{"formula": "homogeneous gas reaction in which WBr₅ and TiCl₄ swap ligands to yield WBr₄Cl and TiBrCl₃", "xc": "ωB97X-D3(BJ)", "first reactant's reacting W–Br bond length [Å]": 2.39, "MBO of the reacting W–Br bond in reactant 1": 1.20, "q_Hirshfeld(W) in the first reactant [e]": 0.39, "length of the titanium–chlorine bond that reacts in the second reactant [Å]": 2.16, "MBO of the reacting Ti–Cl bond in reactant 2": 1.20, "Ti Hirshfeld charge (reactant 2) [e]": 0.42}